Calculated properties

Within PBEsol, VFeSi (F-43m) is found to have a formation energy of -0.3 eV per atom. Ta3WS8 (No. 44) was studied in PBE+D3(BJ), where its formation energy equals -1.1 eV per atom. TaSiC2 (No. 156) was studied in r2SCAN, where its formation energy equals 0.0 eV per atom. Within PBE, RuNiCu (No. 156) is found to have a formation energy of 0.2 eV per atom. Si5C4Ge (No. 160) was studied in r2SCAN (remark: doubtful: it includes the strain energy of another functional's geometry), where its formation energy equals 0.0 eV per atom. Ba3HfTi2O9 (No. 99) was studied in LAK (remark: doubtful: it includes the strain energy of another functional's geometry), where its formation energy equals -3.5 eV per atom. Within r2SCAN+D3(BJ), SnCdO2 (No. 99) is found to have a formation energy of -1.1 eV per atom. LaYTaNbO8 (No. 3) was studied in MS2 (remark: doubtful: it includes the strain energy of another functional's geometry), where its formation energy equals -3.4 eV per atom. InAlSb2 (P-4m2) was studied in PBE, where its formation energy equals -0.2 eV per atom. Al3V3N8 (No. 174) was studied in PBEsol, where its formation energy equals -1.0 eV per atom. LaRh2Ge2 (No. 139) was studied in PET-OMat-S (machine-learned potential), where its formation energy equals -0.9 eV per atom. BaCaHf2O6 (No. 123) was studied in PBE, where its formation energy equals -3.3 eV per atom. LaMn4In8 (I4/mmm) was studied in r2SCAN (remark: doubtful: it includes the strain energy of another functional's geometry), where its formation energy equals -0.2 eV per atom. WS3 (P6/mmm) was studied in PET-OMat-S (machine-learned potential) (remark: doubtful: it includes the strain energy of another functional's geometry), where its formation energy equals 0.0 eV per atom. IrNiSi4 (No. 123) was studied in PET-OMat-S (machine-learned potential), where its formation energy equals -0.4 eV per atom. Within PET-MAD-S 1.6+D3(BJ) (machine-learned potential), Ga2AlSb3 (No. 9) is found to have a formation energy of -0.2 eV per atom. Sc3Al2BN6 (No. 12) was studied in PBEsol, where its formation energy equals -1.3 eV per atom. Within LDA, In4TeSeS2 (Pm) is found to have a formation energy of -0.5 eV per atom. Within PBEsol, Sn2Si3 (No. 44) is found to have a formation energy of 0.1 eV per atom. MnZn (No. 221) was studied in MACE-MPA-0 (machine-learned potential), where its formation energy equals 0.0 eV per atom. GeHf3O8 (No. 143) was studied in PBE (remark: doubtful: it includes the strain energy of another functional's geometry), where its formation energy equals -2.9 eV per atom. Within PBE+U, Lu3Eu2Si3 (No. 193) is found to have a formation energy of -0.4 eV per atom. Within LDA, InCuSc2O4 (No. 187) is found to have a formation energy of -2.7 eV per atom. CuZn3O4 (No. 44) was studied in PBEsol, where its formation energy equals -1.2 eV per atom.